Computed values

Within LAK on r2SCAN geometries, a Ga atom (bonded to 5 O; 3.27 Å from the defect) at interstitial H (charge -1; as H on metal; nearest metals Ga at 1.6 Å, Ga at 2.6 Å, Ga at 3.1 Å, Ga at 3.2 Å and Ga at 3.3 Å) in In-Ga-O in the amorphous phase (In:Ga at. ratio 1:5) (remark: such values missed their lab check; a learned potential made the glass; usually not the lowest form at this charge) is found to have a ⁷¹Ga quadrupole coupling constant (C_Q) of 17.0 MHz. Within DFT (r2SCAN), a Ga atom (bonded to 4 O; 3.55 Å from the defect) at interstitial H (charge +1; as a hydroxyl; nearest metals Ga at 2.4 Å, Zn at 2.5 Å, Zn at 2.6 Å, In at 2.9 Å and Zn at 2.9 Å) in amorphous InGaZnO4 (cooled at 270 K/ps) (remark: such values missed their lab check; a learned potential made the glass; includes a lasting rearrangement of the glass) is found to have a ⁷¹Ga quadrupole coupling constant (C_Q) of 7.9 MHz and an EFG tensor asymmetry of 0.68. Within DFT (r2SCAN), a Ga atom (bonded to 5 O; 3.91 Å from the defect) at an O vacancy holding two H (charge +2; as one H on metal and a hydroxyl; the missing O was bonded to 2 In, 1 Ga and 1 Zn; nearest metals Ga at 1.7 Å, In at 2.2 Å, Zn at 2.6 Å, In at 2.7 Å and Ga at 3.7 Å) in In-Ga-Zn oxide (amorphous, 1:3:2 metal atomic ratio) (remark: such values missed their lab check; a learned potential made the glass) is found to have a ⁷¹Ga quadrupole coupling constant (C_Q) of -12.7 MHz and an EFG tensor asymmetry of 0.59. A Ga atom (bonded to 5 O; 2.84 Å from the defect) at interstitial H (charge +1; as a hydroxyl; nearest metals In at 2.5 Å, In at 2.7 Å, In at 2.7 Å, Ga at 2.8 Å and Ga at 2.9 Å) in In-Ga-O in the amorphous phase (In:Ga at. ratio 3:1) was studied in HSE06 on r2SCAN geometries (remark: such values missed their lab check; a learned potential made the glass; includes a lasting rearrangement of the glass), where its ⁷¹Ga quadrupole coupling constant (C_Q) equals 12.4 MHz.